{"compound": "NiGe2", "space_group": "Fm-3m", "method": "DFT (LDA)", "average DOS within approximately ±0.4 eV of the Fermi level [states/eV per atom]": 0.358}